Simulation summary

Cd3ZnS4 (space group Pm), neutral Cd vacancy (site 2 of 6), 32-atom cell
functional: HSE06
remark: doubtful
total spin magnetic moment of the cell: 2 μB

cubic KAg$_{3}$ZrSe$_{4}$ (space group P$\bar{4}$3m, no. 215), Cd substituting for Ag (CdAg), 8.33% Cd
functional: r2SCAN+D3(BJ)
remark: doubtful: the moment doesn't fit the electron count, so bands are partly filled on this k-mesh
total spin magnetic moment of the cell: 0.750 μB
maximum spin magnetic moment on a single atom: 0.104 μB

tetragonal LuPO$_{4}$ (space group I4$_{1}$/a, no. 88), Mg substituting for Lu (MgLu), 1 in 4
functional: r2SCAN+D3(BJ)-ATM
total spin magnetic moment of the cell: 1 μB
maximum spin magnetic moment on a single atom: 0.090 μB

KCdN3O6 (space group R3), Mg substituting for K, 1 in 4
functional: r2SCAN+D3(BJ)
total spin magnetic moment of the cell: 1 μB
maximum spin magnetic moment on a single atom: 0.127 μB

Ag2Cr2O7 (space group C2/m), Ca substituting for Ag, 1 in 6
functional: r2SCAN+rVV10
total spin magnetic moment of the cell: 1 μB
maximum spin magnetic moment on a single atom: 0.253 μB

Bi2Si3O9 (space group P63/m), Re substituting for Si, 1 in 6
functional: PBEsol
total spin magnetic moment of the cell: 1 μB

rhombohedral Rb$_{2}$FeSe$_{2}$O$_{6}$ (space group R$\bar{3}$m, no. 166), neutral vacant Se site (VSe), 44-atom cell
functional: r²SCAN
remark: doubtful: the moment doesn't fit the electron count, so bands are partly filled on this k-mesh
total spin magnetic moment of the cell: 19.28 μB
maximum spin magnetic moment on a single atom: 3.957 μB

monoclinic Ga$_{5}$Al$_{3}$P$_{2}$As$_{6}$ (space group Pm, no. 6), neutral vacant P site (VP) (next to 2 Al and 2 Ga), 32-atom cell
functional: LDA
remark: doubtful
total spin magnetic moment of the cell: 0.317 μB
maximum spin magnetic moment on a single atom: 0.029 μB

orthorhombic perovskite ScAlO$_{3}$, Se substituting for Al (SeAl), 1 in 8
functional: r2SCAN+rVV10
total spin magnetic moment of the cell: 1 μB
maximum spin magnetic moment on a single atom: 0.293 μB

6H-SiC (space group P63mc), Au substituting for Si (site 3 of 3), 1 in 24
functional: LDA
remark: doubtful: the moment doesn't fit the electron count, so bands are partly filled on this k-mesh
total spin magnetic moment of the cell: 0.778 μB
maximum spin magnetic moment on a single atom: 0.146 μB

trigonal MgZn$_{2}$O$_{3}$ (space group P$\bar{3}$m1, no. 164), neutral vacant Mg site (VMg), 24-atom cell
functional: PBEsol
remark: doubtful
total spin magnetic moment of the cell: 0.366 μB
maximum spin magnetic moment on a single atom: 0.041 μB

tetragonal CrTi$_{2}$ZrN$_{4}$ (space group I4/mmm, no. 139), neutral vacant Zr site (VZr), 32-atom cell
functional: r²SCAN
remark: doubtful
total spin magnetic moment of the cell: 10.26 μB